Crystal, Symmetry, Functional, Mean atomic volume [Å³/atom]
Cs2LiAlBr6, Fm-3m, r²SCAN+rVV10, 29.6
Hf3MnFe2, "P4/mmm, No. 123", r2SCAN meta-GGA, 16.0
Sr3GeS4, "Pmn21, No. 31", r²SCAN+rVV10, 26.3
Cr4O7, "P-1, No. 2", r²SCAN+U, 9.7
Rb2Bi2Ga2O7, P-3m1, r2SCAN meta-GGA, 19.6
ScTaNbO6, P42nm, r2SCAN meta-GGA, 11.9
BaSrSi, "F-43m, No. 216", r2SCAN meta-GGA, 40.1
Ba8Cu8O19, "P1, No. 1", r2SCAN meta-GGA, 14.7
TiMn3Pd12, P4/mmm, r2SCAN meta-GGA, 14.8
NbVO4, "I41/a, No. 88", r²SCAN+U, 10.1
KLiZnH4, "P63, No. 173", r2SCAN meta-GGA, 14.2
CuAg8, "Immm, No. 71", r2SCAN meta-GGA, 16.7